Simulation summary

Formula, Case, Functional, Remark, Result
heavily Cd-doped 4H-SiC (P6_3mc) with 2.78% substitution on the C sublattice (1.3×10²¹ cm⁻³), "periodic neutral impurity centers of 3m symmetry, hexagonal site with a first shell of 4 Si, pristine r2SCAN lattice vectors, non-SOC calculation", LAK on r2SCAN geometries, "not checked against measurements; another form is close in energy, and other methods may prefer it", "normalized valence-band group velocity (to the undoped band), corrected for dopant-superlattice folding, at the one-hole-per-dopant level 0.91; spectral weight remaining in the unfolded VB where the Fermi level would lie for one hole per dopant 77 %; share of the band on Cd in the valence band at the level that one hole per dopant would reach 0.3 %; undoped-host share of the valence band on the replaced atom at the Fermi level for one hole per dopant 2.1 %"
Zn2SnO4 (P4122) with Hf at 1.5×10²¹ cm⁻³ on 6.25% of Zn sites, "periodically repeated neutral dopants, site with 6 O neighbors and point symmetry 2, r2SCAN lattice constants of the pristine host, no SOC", HSE06 on r2SCAN geometries, "not checked against measurements; another form is close in energy, and other methods may prefer it", "band velocity at the Fermi surface normalized to the undoped band's (corrected for the dopant array's band folding) 0.98; Bloch character of the unfolded band at the Fermi energy 96 %; fraction of the band's weight on hafnium at the Fermi surface 1.6 %; site-projected band weight at the Fermi surface (replaced atom, before doping) 0.8 %"
InN (P63mc) with O on 2.78% of the N sites (8.9×10²⁰ cm⁻³), "periodic array of neutral dopants, at the undoped r2SCAN lattice, no spin-orbit coupling", LAK on r2SCAN geometries, not checked against measurements, "band velocity at the Fermi surface normalized to the undoped band's (corrected for the dopant array's band folding) 0.99; Bloch character of the unfolded band at the Fermi energy 97 %; fraction of the band's weight on oxygen at the Fermi surface 1.6 %; site-projected band weight at the Fermi surface (replaced atom, before doping) 1.6 %"
"Zn-doped GaAlAs2 (P-4m2, 6.25% of Ga sites substituted, 6.8×10²⁰ cm⁻³)", "ordered alloy, periodically repeated neutral dopants, lattice constants fixed at the undoped r2SCAN values, no SOC", TASK on r2SCAN geometries, not checked against measurements, "band velocity at the Fermi surface normalized to the undoped band's (corrected for the dopant array's band folding) 0.98; Bloch character of the unfolded band at the Fermi energy 94 %; fraction of the band's weight on zinc at the Fermi surface 2.8 %; site-projected band weight at the Fermi surface (replaced atom, before doping) 0.9 %"
heavily Se-doped 4H-SiC (P6_3mc) with 2.78% substitution on the C sublattice (1.3×10²¹ cm⁻³), "periodic dopant array (neutral), hexagonal site, first shell 4 Si, lattice not relaxed for doping (undoped r2SCAN), Cs point group at the site, without SOC", TASK on r2SCAN geometries, "not checked against measurements; another form is close in energy, and other methods may prefer it", "v_doped/v_undoped (conduction band velocity, supercell folding corrected, at the filling level for one electron per dopant) 0.80; spectral weight of the unfolded conduction band at the level corresponding to one electron per dopant 66 %; selenium admixture in the conduction band at the level reached if each dopant gave one electron 3.6 %; projected weight of the undoped conduction band on the atom to be replaced, at the level one electron per dopant would reach 0.6 %"
F-43m GaAs host with boron incorporated at 1.56% of the gallium lattice positions (3.4×10²⁰ cm⁻³), "without spin-orbit coupling, periodic arrangement of neutral dopant atoms, undoped bulk r2SCAN cell dimensions", r²SCAN, not checked against measurements, "v_doped/v_undoped (conduction band velocity, supercell folding corrected, at the filling level for one electron per dopant) 0.98; spectral weight of the unfolded conduction band at the level corresponding to one electron per dopant 97 %; boron admixture in the conduction band at the level reached if each dopant gave one electron 3.2 %; projected weight of the undoped conduction band on the atom to be replaced, at the level one electron per dopant would reach 0.9 %"
C2/m β-Ga2O3 with 8.33% Re-for-Ga substitution (3.2×10²¹ dopants per cm³), "neutral dopant in a periodic supercell, site coordinated by 6 O, undoped r2SCAN lattice parameters, without SOC", HSE06 on r2SCAN geometries, not checked against measurements, "v_doped/v_undoped (conduction band velocity, supercell folding corrected, at the filling level for one electron per dopant) 0.87; spectral weight of the unfolded conduction band at the level corresponding to one electron per dopant 72 %; rhenium admixture in the conduction band at the level reached if each dopant gave one electron 14 %; projected weight of the undoped conduction band on the atom to be replaced, at the level one electron per dopant would reach 4.1 %"
Pmc21 MgZnO2 doped with 1.3×10^21 cm^-3 W on Mg sites (6.25% substitution), "ordered alloy, neutral dopant supercell, cell not relaxed after doping (undoped r2SCAN lattice), m site, no spin-orbit", TASK on r2SCAN geometries, "not checked against measurements; another form is close in energy, and other methods may prefer it", "v_doped/v_undoped (conduction band velocity, supercell folding corrected, at the filling level for one electron per dopant) 0.82; spectral weight of the unfolded conduction band at the level corresponding to one electron per dopant 64 %; tungsten admixture in the conduction band at the level reached if each dopant gave one electron 15 %; projected weight of the undoped conduction band on the atom to be replaced, at the level one electron per dopant would reach 0.5 %"
In2O3 (Ia-3) with I on 2.08% of the O sites (9.5×10²⁰ cm⁻³), "periodic array of neutral dopants, at the undoped r2SCAN lattice, no spin-orbit coupling", TASK on r2SCAN geometries, not checked against measurements, "band velocity at the Fermi surface normalized to the undoped band's (corrected for the dopant array's band folding) 0.99; Bloch character of the unfolded band at the Fermi energy 94 %; fraction of the band's weight on iodine at the Fermi surface 1.5 %; site-projected band weight at the Fermi surface (replaced atom, before doping) 0.9 %"
F-43m InSb host with silicon incorporated at 6.25% of the indium lattice positions (9.0×10²⁰ cm⁻³), "periodic dopant array, charge state q = 0, cell fixed to the undoped r2SCAN+rVV10 lattice, no SOC", LAK on r2SCAN geometries, not checked against measurements, "band velocity at the Fermi surface normalized to the undoped band's (corrected for the dopant array's band folding) 0.98; Bloch character of the unfolded band at the Fermi energy 73 %; fraction of the band's weight on silicon at the Fermi surface 8.0 %; site-projected band weight at the Fermi surface (replaced atom, before doping) 3.2 %"
"Zn-doped Si3Ge (P-4m2, 6.25% of Ge sites substituted, 7.5×10²⁰ cm⁻³)", "ordered alloy, periodically repeated neutral dopants, lattice constants fixed at the undoped r2SCAN values, no SOC", HSE06 on r2SCAN geometries, not checked against measurements; the band is ill-defined at some k-points, "band velocity at the Fermi surface normalized to the undoped band's (corrected for the dopant array's band folding) 0.95; Bloch character of the unfolded band at the Fermi energy 70 %; fraction of the band's weight on zinc at the Fermi surface 8.7 %; site-projected band weight at the Fermi surface (replaced atom, before doping) 2.1 %"
"CdS:Ga (wurtzite, P63mc) with Ga_Cd on 6.25% of the Cd sublattice, 1.2×10²¹ cm⁻³", "periodic dopant array, charge state q = 0, cell fixed to the undoped r2SCAN+rVV10 lattice, no SOC", LAK on r2SCAN geometries, "not checked against measurements; the mass is rough, as the band is strongly mixed", band velocity at the Fermi surface normalized to the undoped band's (corrected for the dopant array's band folding) 1.01
AlN (P63mc) at a doping level of 1.3×10²¹ cm⁻³ (2.78% substitution of Al by Ga), "without spin-orbit coupling, periodic arrangement of neutral dopant atoms, undoped bulk r2SCAN cell dimensions", LAK on r2SCAN geometries, not checked against measurements, "v_doped/v_undoped (conduction band velocity, supercell folding corrected, at the filling level for one electron per dopant) 0.99; spectral weight of the unfolded conduction band at the level corresponding to one electron per dopant 96 %; gallium admixture in the conduction band at the level reached if each dopant gave one electron 6.1 %; projected weight of the undoped conduction band on the atom to be replaced, at the level one electron per dopant would reach 1.9 %"
Pmc21 MgZnO2 doped with 2.6×10^21 cm^-3 Si on Mg sites (12.5% substitution), "ordered alloy, periodically repeated neutral dopants, lattice constants fixed at the undoped r2SCAN values, no SOC", TASK on r2SCAN geometries, not checked against measurements, "band velocity at the Fermi surface normalized to the undoped band's (corrected for the dopant array's band folding) 0.88; Bloch character of the unfolded band at the Fermi energy 84 %; fraction of the band's weight on silicon at the Fermi surface 1.3 %; site-projected band weight at the Fermi surface (replaced atom, before doping) 0.7 %"
In2O3 (Ia-3) doped with tellurium to 9.5×10²⁰ cm⁻³ (3.12% of the indium sites), "periodically repeated neutral dopants, site with 6 O neighbors and point symmetry 3, r2SCAN lattice constants of the pristine host, no SOC", LAK on r2SCAN geometries, "not checked against measurements; another form is close in energy, and other methods may prefer it", "band velocity at the Fermi surface normalized to the undoped band's (corrected for the dopant array's band folding) 0.90; Bloch character of the unfolded band at the Fermi energy 84 %; fraction of the band's weight on tellurium at the Fermi surface 2.9 %; site-projected band weight at the Fermi surface (replaced atom, before doping) 1.8 %"
"Hg-doped InP (F-43m, 6.25% of In sites substituted, 1.2×10²¹ cm⁻³)", "periodic dopant array, charge state q = 0, cell fixed to the undoped r2SCAN+rVV10 lattice, no SOC", HSE06 on r2SCAN geometries, not checked against measurements, "band velocity at the Fermi surface normalized to the undoped band's (corrected for the dopant array's band folding) 1.02; Bloch character of the unfolded band at the Fermi energy 78 %; fraction of the band's weight on mercury at the Fermi surface 6.8 %; site-projected band weight at the Fermi surface (replaced atom, before doping) 1.6 %"
2H-WS2 (P63/mmc) with a substitutional Te_S density of 3.7×10²⁰ cm⁻³ (1% of the S sublattice), "bulk layered material, ordered neutral dopants, lattice constants fixed at pristine r2SCAN+rVV10 values, SOC neglected", r2SCAN on r2SCAN+rVV10 geometries, not checked against measurements, "v_doped/v_undoped (conduction band velocity, supercell folding corrected, at the filling level for one electron per dopant) 1.02; spectral weight of the unfolded conduction band at the level corresponding to one electron per dopant 98 %; tellurium admixture in the conduction band at the level reached if each dopant gave one electron 0.9 %; projected weight of the undoped conduction band on the atom to be replaced, at the level one electron per dopant would reach 0.3 %"
rutile GeO2 (P42/mnm) doped with W on 4.17% of the Ge sites (1.5×10²¹ cm⁻³), "neutral dopants in periodic images, cell of undoped host at r2SCAN, D_2h, no SOC", HSE06 on r2SCAN geometries, "not checked against measurements; another form is close in energy, and other methods may prefer it", "v_doped/v_undoped (conduction band velocity, supercell folding corrected, at the filling level for one electron per dopant) 0.89; spectral weight of the unfolded conduction band at the level corresponding to one electron per dopant 87 %; tungsten admixture in the conduction band at the level reached if each dopant gave one electron 3.7 %; projected weight of the undoped conduction band on the atom to be replaced, at the level one electron per dopant would reach 2.4 %"
2H-WS2 (P63/mmc) doped on the S site to Te/(Te + S) = 6.25% (2.3×10²¹ cm⁻³), "bulk layered material, ordered neutral dopants, lattice constants fixed at pristine r2SCAN+rVV10 values, SOC neglected", LAK on r2SCAN+rVV10 geometries, not checked against measurements, "v_doped/v_undoped (conduction band velocity, supercell folding corrected, at the filling level for one electron per dopant) 1.12; spectral weight of the unfolded conduction band at the level corresponding to one electron per dopant 92 %; tellurium admixture in the conduction band at the level reached if each dopant gave one electron 2.8 %; projected weight of the undoped conduction band on the atom to be replaced, at the level one electron per dopant would reach 2.6 %"
F-43m AlP host with cadmium incorporated at 1.56% of the aluminum lattice positions (3.8×10²⁰ cm⁻³), "without spin-orbit coupling, periodic arrangement of neutral dopant atoms, undoped bulk r2SCAN cell dimensions", TASK on r2SCAN geometries, not checked against measurements; its carriers are neither clearly free nor bound, "normalized valence-band group velocity (to the undoped band), corrected for dopant-superlattice folding, at the one-hole-per-dopant level 0.76; spectral weight remaining in the unfolded VB where the Fermi level would lie for one hole per dopant 54 %; share of the band on Cd in the valence band at the level that one hole per dopant would reach 7.4 %; undoped-host share of the valence band on the replaced atom at the Fermi level for one hole per dopant 0.2 %"
cubic ZnS (F-43m) with Ga on 6.25% of the Zn sites (1.6×10²¹ cm⁻³), "periodic array of neutral dopants, at the undoped r2SCAN lattice, no spin-orbit coupling", TASK on r2SCAN geometries, not checked against measurements, "v_doped/v_undoped (conduction band velocity, supercell folding corrected, at the filling level for one electron per dopant) 0.93; spectral weight of the unfolded conduction band at the level corresponding to one electron per dopant 79 %; gallium admixture in the conduction band at the level reached if each dopant gave one electron 2.1 %; projected weight of the undoped conduction band on the atom to be replaced, at the level one electron per dopant would reach 3.0 %"
"CdS:Cl (wurtzite, P63mc) with Cl_S on 6.25% of the S sublattice, 1.2×10²¹ cm⁻³", "periodic dopant array, charge state q = 0, cell fixed to the undoped r2SCAN+rVV10 lattice, no SOC", r²SCAN, not checked against measurements, "band velocity at the Fermi surface normalized to the undoped band's (corrected for the dopant array's band folding) 0.99; Bloch character of the unfolded band at the Fermi energy 94 %; fraction of the band's weight on chlorine at the Fermi surface 4.3 %; site-projected band weight at the Fermi surface (replaced atom, before doping) 3.4 %"
F-43m InSb host with oxygen incorporated at 1.56% of the antimony lattice positions (2.3×10²⁰ cm⁻³), "periodic dopant array, charge state q = 0, cell fixed to the undoped r2SCAN+rVV10 lattice, no SOC", LAK on r2SCAN geometries, not checked against measurements, "v_doped/v_undoped (conduction band velocity, supercell folding corrected, at the filling level for one electron per dopant) 0.96; spectral weight of the unfolded conduction band at the level corresponding to one electron per dopant 87 %; oxygen admixture in the conduction band at the level reached if each dopant gave one electron 1.6 %; projected weight of the undoped conduction band on the atom to be replaced, at the level one electron per dopant would reach 0.8 %"
diamond (Fd-3m) with Si on 3.12% of the C sites (5.5×10²¹ cm⁻³), "periodic array of neutral dopants, at the undoped r2SCAN lattice, no spin-orbit coupling", LAK on r2SCAN geometries, not checked against measurements, "v_doped/v_undoped (conduction band velocity, supercell folding corrected, at the filling level for one electron per dopant) 0.98; spectral weight of the unfolded conduction band at the level corresponding to one electron per dopant 90 %; silicon admixture in the conduction band at the level reached if each dopant gave one electron 8.8 %; projected weight of the undoped conduction band on the atom to be replaced, at the level one electron per dopant would reach 3.1 %"
F-43m GaSb host with tin incorporated at 1.56% of the gallium lattice positions (2.7×10²⁰ cm⁻³), "periodic dopant array, charge state q = 0, cell fixed to the undoped r2SCAN+rVV10 lattice, no SOC", TASK on r2SCAN geometries, not checked against measurements, "band velocity at the Fermi surface normalized to the undoped band's (corrected for the dopant array's band folding) 1; Bloch character of the unfolded band at the Fermi energy 96 %; fraction of the band's weight on tin at the Fermi surface 6.6 %; site-projected band weight at the Fermi surface (replaced atom, before doping) 0.8 %"
InAlP2 (P-4m2) with Te on 3.12% of the P sites (6.8×10²⁰ cm⁻³), "ordered alloy, periodic array of neutral dopants, at the undoped r2SCAN lattice, no spin-orbit coupling", TASK on r2SCAN geometries, not checked against measurements, "band velocity at the Fermi surface normalized to the undoped band's (corrected for the dopant array's band folding) 1.04; Bloch character of the unfolded band at the Fermi energy 94 %; fraction of the band's weight on tellurium at the Fermi surface 2.3 %; site-projected band weight at the Fermi surface (replaced atom, before doping) 1.3 %"
"B-doped Si3Ge (P-4m2, 1.04% of Si sites substituted, 3.8×10²⁰ cm⁻³)", "ordered alloy, neutral-dopant supercell, site adjacent to 4 Si atoms, cell held at the pristine r2SCAN lattice, -42m point symmetry at the site, spin-orbit coupling omitted", HSE06 on r2SCAN geometries, "not checked against measurements; another form is close in energy, and other methods may prefer it", "band velocity at the Fermi surface normalized to the undoped band's (corrected for the dopant array's band folding) 1.01; Bloch character of the unfolded band at the Fermi energy 99 %; fraction of the band's weight on boron at the Fermi surface 1.1 %; site-projected band weight at the Fermi surface (replaced atom, before doping) 0.6 %"
InGaZnO4 in the R3m structure with 11.1% Sr occupancy of the Zn positions (dopant density 1.4×10²¹ cm⁻³), "crystalline, Ga and Zn in distinct layers, ordered neutral dopants, lattice constants fixed at pristine r2SCAN values, SOC neglected", HSE06 on r2SCAN geometries, not checked against measurements, "v_doped/v_undoped (conduction band velocity, supercell folding corrected, at the filling level for one electron per dopant) 1; spectral weight of the unfolded conduction band at the level corresponding to one electron per dopant 95 %; strontium admixture in the conduction band at the level reached if each dopant gave one electron 0.4 %; projected weight of the undoped conduction band on the atom to be replaced, at the level one electron per dopant would reach 0.9 %"
Zn2SnO4 (P4122) with H at 1.5×10²¹ cm⁻³ on 3.12% of O sites, "neutral dopants in a periodic supercell, site with 3 Zn and 1 Sn neighbours, lattice fixed at the undoped host's r2SCAN values, site symmetry 1, without spin-orbit coupling", HSE06 on r2SCAN geometries, not checked against measurements, "band velocity at the Fermi surface normalized to the undoped band's (corrected for the dopant array's band folding) 0.85; Bloch character of the unfolded band at the Fermi energy 79 %; fraction of the band's weight on hydrogen at the Fermi surface 1.0 %; site-projected band weight at the Fermi surface (replaced atom, before doping) 1.6 %"
Zn2SnO4 (P4122) with Ce at 1.5×10²¹ cm⁻³ on 6.25% of Zn sites, "periodically repeated neutral dopants, site with 4 O neighbors and point symmetry 2, r2SCAN lattice constants of the pristine host, no SOC", TASK on r2SCAN geometries, not checked against measurements, "band velocity at the Fermi surface normalized to the undoped band's (corrected for the dopant array's band folding) 0.97; Bloch character of the unfolded band at the Fermi energy 88 %; fraction of the band's weight on cerium at the Fermi surface 4.0 %; site-projected band weight at the Fermi surface (replaced atom, before doping) 1.8 %"
InN (space group P6_3mc) doped with 8.9×10²⁰ cm⁻³ of Se replacing 2.78% of the N atoms, "without spin-orbit coupling, periodic arrangement of neutral dopant atoms, undoped bulk r2SCAN cell dimensions", HSE06 on r2SCAN geometries, not checked against measurements, "band velocity at the Fermi surface normalized to the undoped band's (corrected for the dopant array's band folding) 1.01; Bloch character of the unfolded band at the Fermi energy 97 %; fraction of the band's weight on selenium at the Fermi surface 1.1 %; site-projected band weight at the Fermi surface (replaced atom, before doping) 1.7 %"
SnO2 (P42/mnm) with Mn on 4.17% of the Sn sites (1.1×10²¹ cm⁻³), "periodic array of neutral dopants, at the undoped r2SCAN lattice, no spin-orbit coupling", LAK on r2SCAN geometries, not checked against measurements, "v_doped/v_undoped (conduction band velocity, supercell folding corrected, at the filling level for one electron per dopant) 0.91; spectral weight of the unfolded conduction band at the level corresponding to one electron per dopant 90 %; manganese admixture in the conduction band at the level reached if each dopant gave one electron 3.7 %; projected weight of the undoped conduction band on the atom to be replaced, at the level one electron per dopant would reach 2.3 %"